When the recoil ejection of O from the surface of (110)-oriented aluminum with 8.9 × 10¹⁴ oxygen atoms/cm² added to its bare surface (PKA: outermost O with 2 O–Al bonds to the surface, E$_{PKA}$ = 11.0 eV, direction: outward normal, cell: 0.90 nm², temperature: 0 K, one trajectory) is calculated with r2SCAN molecular dynamics, the height of the O atom above its initial position at 60.84 fs is 3.57 Å and the height of the O atom above its initial position at 79.02 fs is 4.06 Å.